Calculated properties

At the vdW-DF3-opt2 level, a neutral Sn vacancy (next to 6 Te) in Sn3Ge3STe5 (P1) (24-atom cell) shows a calculated largest gap near EF of 0.503 eV and a calculated E_gap (HOMO-LUMO) of 0.000 eV. According to DFT-HSE06, a (110)-oriented surface of tetragonal TiIr4Al5 (P4/mmm) (4.2-Å-thick slab) (remark: doubtful: it includes the strain energy of another functional's geometry) has a surface energy per unit area of 2.3 J m⁻². At the vdW-DF2 level, the (10-10) surface of Ni6Zn2Ge (P-62m) (5.9 Å film) shows a work function of 5.1 eV. At the DFT-r2SCAN level, a neutral C vacancy (site 4 of 5) in Hf2Zr2MoC5 (R3m) (30-atom cell) shows a DOS within ~0.4 eV of EF of 0.220 states/eV per atom.